Calculated properties

| formula | system | theory | remark | zero-field surface-normal polarization of the local structure at mid-thickness (layered hexagonal P6₃/mmc phase taken as P = 0) [μC/cm²] | electric displacement at the centre of the film [μC/cm²] | εzz at the film center (relative to bulk at the same in-plane lattice) [%] |
|---|---|---|---|---|---|---|
| a shorted capacitor of wurtzite Al0.67Sc0.33N (0001) between Ti-ended TiN(111) electrodes | 8 cation planes thick, ordered alloy with zigzag chains of the rarer cation, rock-salt TiN strained to fit the film, abrupt single-domain model, with Ru in place of the metal of the electrode's first plane at its top interface, polarized away from the top interface | r²SCAN+rVV10 | not checked against measurements; the electrode is strained by up to 5.6%; an electrode reconstructed | 106.5 | 106.4 | 0.0 |